At the HSE06 level, a (010)-oriented YScInN3 surface (space group No. 44) (7.1 Å thick) shows an electron affinity of 2.11 eV.